DFT results

interstitial O in amorphous InGaZnO4 (cooled at 270 K/ps) (at a site where it rests at charge 0 as a peroxide ion, with O bonded to Zn at 2.00 Å, In at 2.07 Å, Ga at 2.30 Å, and O bonded to Ga at 1.95 Å, In at 2.31 Å, In at 2.56 Å) was studied in HISS (remark: a learned potential made the glass; not checked against measurements, and a related check on crystals missed; one site in one model; includes a lasting rearrangement of the glass), where its transition level below conduction band (0/-2) equals 1.30 eV and its transition level above valence band (0/-2) equals 2.21 eV.